HfO2(001) slab in P21/c, baddeleyite structure, axes a < b < c, β = 100°, 15.6 Å slab, cut between atomic planes 0.21 Å apart, with O outermost on both sides, reconstructed in a cell of 5.11 × 10.36 Å, on one of the slab's two faces, for the O atom 0.34 Å below the outermost atom; r²SCAN; Bader charge -1.26 e; shortest O-Hf interatomic distance 1.942 Å
α-cristobalite SiO2(101) with a single-silanol density of 4.9 nm⁻², band of the symmetric Mo-Cl stretch of Cl bonded to Mo (one mode per cell) at the reacting site before the step O-MoCl4* + H2O + H2O → O-MoCl3(OH)* + HCl + H2O (earlier: MoCl5 binds at O-H and loses Cl as HCl), 1.6 nm² cell; GGA-PBEsol (remark: such values missed their lab check in r2SCAN+rVV10); harmonic wavenumber 404 cm-1
β-ZrF4(100), ligand transfer F* + SiHCl(CH3)2 → Cl* + SiHF(CH3)2, which hands Cl to a top Zr atom (originally bonded to 6 F), 1.54 nm² cell; ωB97M-V//r2SCAN+rVV10 (remark: not checked against measurements); adsorption energy E_ads prior to reaction, with negative values for exothermic adsorption -0.97 eV; ΔE (separated reactants → separated products) -0.11 eV; reaction energy with products still adsorbed, relative to the separated reactants -0.98 eV; desorption energy of the volatile product 0.88 eV
gaseous ZnMe(dmp), name: (3-dimethylaminopropyl)(methyl)zinc; ωB97M-V without VV10//ωB97X-D3(BJ); dipole moment 2.93 D
LuSi in Cmcm, averaged over orientations, single crystal with fully diffuse surfaces; RPBE + a Boltzmann size-effect model (remark: not checked against measurements; its bulk resistivity comes from a calculation that missed its lab check); electrical resistivity as a 5 nm thin film at 295 K 63.8 μΩ cm; electrical resistivity as a 10 nm thin film at 295 K 48.6 μΩ cm; electrical resistivity as a 20 nm thin film at 295 K 40.5 μΩ cm; electrical resistivity as a 50 nm thin film at 295 K 35.9 μΩ cm
gas-phase reaction CrO2(OiPr)2 → CrO2H(OiPr) + Me2CO; ωB97M-V//PBE0-D3(BJ) (remark: not checked against measurements); one-step enthalpic barrier at 298 K 179.4 kJ mol⁻¹; single-step Gibbs free energy barrier at 298 K and 1 bar 177 kJ mol⁻¹; single-step Gibbs free energy barrier at 500 K and 1 bar 175 kJ mol⁻¹; single-step Gibbs free energy barrier at 700 K and 1 bar 174 kJ mol⁻¹
layer of Zn adatoms on the (111) surface of Ni, 0.85 nm² cell; harmonic free energies on RPBE//rev-vdW-DF2 (remark: not checked against measurements; rough, and ignores reactions); equilibrium coverage (200 °C, under 10 Pa of Zn) 14.2 per nm²; equilibrium coverage (300 °C, under 10 Pa of Zn) 14.2 per nm²; equilibrium coverage (400 °C, under 10 Pa of Zn) 0.0 per nm²
a-In-Ga-Zn-O (In:Ga:Zn = 2:1:2) containing an H_i defect, 161-atom sample no. 2, Fermi level at the conduction band minimum, against ½H2; r²SCAN (remark: a learned potential made the glass; not checked against measurements; includes a lasting rearrangement of the glass); formation energy E_f at the most favorable site for OH with two neighboring trapped electrons at charge -1 0.57 eV
Ga-Zn-O in the amorphous phase (Ga:Zn at. ratio 2:1), O atom (bonded to 3 Ga; 3.91 Å from the defect) at interstitial H (charge +1; as a hydroxyl; nearest metals Ga at 2.2 Å, Ga at 2.3 Å, Ga at 2.6 Å, Ga at 2.8 Å and Ga at 3.4 Å); r²SCAN (remark: such values missed their lab check; a learned potential made the glass); oxygen-17 quadrupolar coupling C_Q 6.07 MHz; ηQ 0.36
gaseous GeH2Br2, name: dibromogermane; ωB97X-D3(BJ); Hirshfeld charge of the germanium atom 0.33 e; Hirshfeld charge on each H atom -0.03 e; Hirshfeld charge on each Br atom -0.13 e
amorphous InGaZnO4 (cooled at 3 K/ps), O atom (bonded to 2 In, 1 Ga and 1 Zn; 2.53 Å from the defect) at an O vacancy holding one H (charge -1; as H on metal; the missing O was bonded to 2 Ga and 1 Zn; nearest metals Ga at 1.6 Å, Zn at 1.7 Å, Ga at 2.1 Å, Ga at 3.1 Å and Zn at 3.5 Å); r²SCAN (remark: not checked against measurements; a learned potential made the glass; it may ionize in a larger cell; metals trap two of the electrons, and in HSE06 such forms are almost never as stable as charge +1; without the cell's charged background, about 0.2 eV higher per unit of positive charge; with the core hole its sign may differ); initial-state chemical shift of the O 1s binding energy from its mean in the defect-free film 0.18 eV; O 1s binding energy shift without final-state effects, relative to the same atom in the absence of the defect -0.30 eV
adsorbate-free Mo(110) surface, ordered monolayer of the alkyne C6H10 (R-C≡CH → RCC* + ½ H2, R = butyl), 4.77 molecules per nm², 1 per cell; rev-vdW-DF2 (remark: not checked against measurements); ΔE_rxn per molecule (vs uncoated surface + gas, negative if favourable) -3.61 eV; area-normalised energy of reaction between the uncoated substrate and the vapour (negative when exothermic) -17.2 eV/nm²; work function of the surface without the monolayer 4.83 eV